| formula | space group | system | theory | remark | result |
|---|---|---|---|---|---|
| HgZnS$_{2}$ | No. 156 | uniaxial [0001] strain of -0.8% | PW91 | without LO-TO splitting | maximum zone-center phonon frequency (no LO-TO splitting) 330 cm-1 |
| WMoN | No. 109 | uniaxial [110] strain of -2% | LAK | - | density of electronic states g(E) within roughly 0.2 eV on either side of the Fermi level 0.579 states/eV per atom |
| tetragonal NaGaTe2 | #122 | - | PET-OMat-S (machine-learned potential) | doubtful: it relaxed to a cell whose proportions differ from the given one's by over 8% | volume 35.3 Å³ per atom |
| NiW | No. 25 | -1% biaxial strain parallel to (001) | DFT (PBEsol) | - | calculated VBM–CBM gap 0.00 eV |
| B11 TiCu | - | uniaxial [001] strain of -3% | EAM (force field) | - | energy relative to the unstrained structure 1.900 meV/atom; tension-positive uniaxial stress -1.319 GPa |
| SiO2 | Ima2 | - | GLLB-SC | doubtful | hole effective mass (harmonic mean over directions) 4.459 m0 |
| Mo2S3Se | P-6m2 | P-6m2 order with 20% unlike pairs | GFN1-xTB (tight binding) | doubtful: it relaxed to a cell whose proportions differ from the given one's by over 8% | volume 18.5 Å³ per atom |
| Au$_{2}$Cu$_{2}$SnSb | No. 107 | - | DFT (PBEsol) | - | density of electronic states g(E) within roughly 0.2 eV on either side of the Fermi level 0.313 states/eV per atom; free-carrier plasma energy averaged over all directions 6.415 eV; unscreened plasma energy in the basal plane 7.265 eV; c-axis Drude plasma frequency 4.229 eV; directionally averaged resistivity–mean free path product 11.98 10⁻¹⁶ Ω m²; in-plane ρ$_{0}$ × λ (⊥ c) 9.908 10⁻¹⁶ Ω m² |
| TiSiO$_{4}$ | No. 65 | - | DFT (r2SCAN) | doubtful: it includes the strain energy of another functional's geometry | enthalpy of formation -2.98 eV per atom |
| SrSc$_{2}$NbO$_{6}$ | No. 26 | - | MACE-MPA-0 (machine-learned potential) | - | minimum optical phonon frequency ω$_{min}$ at the Γ point (imaginary modes negative) 104.0 cm-1 |
| Sc$_{2}$AlN$_{3}$ | No. 15 | +0.5% biaxial strain parallel to (100) | PET-MAD-S 1.6 (machine-learned potential) | - | energy relative to the unstrained structure 0.875 meV/atom; average in-plane normal stress (+ tensile, − compressive) 2.593 GPa |
| PdNi$_{6}$Al | No. 123 | - | revTPSS | - | density of electronic states g(E) within roughly 0.2 eV on either side of the Fermi level 1.161 states/eV per atom; spin polarisation in the vicinity of the Fermi level -58.45 %; maximum spin magnetic moment on a single atom 0.502 μ_B |
| Cd$_{5}$SeTe$_{4}$ | No. 82 | - | DFT (PBEsol) | - | electron effective mass 0.05 m0 |
| LaLuNi$_{2}$O$_{6}$ | No. 44 | FM spin arrangement | SCAN | - | net magnetic moment μ 0.20 μ_B/atom |
| NaNiO$_{2}$ | No. 2 | in the unit cell of NaMnO$_{2}$ | DFT (PBEsol) | - | net magnetic moment μ 0.00 μ_B/atom |
| ZrHfSi$_{2}$ | No. 6 | - | MACE-MPA-0 (machine-learned potential) | - | Voigt–Reuss–Hill shear modulus 103.5 GPa; isotropic Young's modulus in the Voigt–Reuss–Hill (VRH) scheme 253.3 GPa; VRH Poisson's ratio 0.224; isotropic aggregate V$_{P}$ 6.102 km s⁻¹; transverse elastic wave velocity in the polycrystal 3.638 km s⁻¹; Debye temperature from elastic constants 463.5 K |
| Re$_{2}$CoB$_{2}$ | No. 127 | - | r2SCAN+rVV10 | doubtful: it includes the strain energy of another functional's geometry | enthalpy of formation -0.23 eV per atom |
| NaMgF$_{3}$ | No. 62 | +2.25% biaxial strain parallel to (001) | PET-OMat-S+D3(BJ) (machine-learned potential) | - | energy relative to the unstrained structure 5.119 meV/atom; average in-plane normal stress (+ tensile, − compressive) 3.073 GPa |
| ZrTiS$_{2}$Se$_{2}$ | No. 156 | - | MACE-MPA-0+D3(BJ) (machine-learned potential) | - | Voigt–Reuss–Hill shear modulus 20.19 GPa; isotropic Young's modulus in the Voigt–Reuss–Hill (VRH) scheme 52.55 GPa; single-crystal elastic constant C11 129.8 GPa; single-crystal elastic constant C12 31.10 GPa; single-crystal elastic constant C13 15.42 GPa; single-crystal elastic constant C33 53.98 GPa |
| PbSiCl$_{6}$ | No. 5 | - | LAK | - | electron effective mass 1.45 m0 |
| Ga$_{3}$AsP$_{2}$O$_{12}$ | No. 5 | - | HSE06@PBE | - | calculated smallest valence-to-conduction band gap at the same k-point 6.023 eV |
| AuAlMo2O8 | P2 | - | DFT (PBE) | - | calculated density 6.554 g/cc; average nearest-neighbor distance 1.884 Å; lattice parameter a 4.717 Å; unit-cell parameter b 5.792 Å; c-axis lattice parameter 5.044 Å; angle β between the conventional lattice vectors a and c 90.88 degrees |
| GaS | - | 2D slab | PET-OMAD-S (machine-learned potential) | - | mean 2D Young's modulus 79.32 N/m |
| Sc$_{3}$TaO$_{7}$ | No. 20 | - | r2SCAN+rVV10 | - | electron effective mass 1.54 m0 |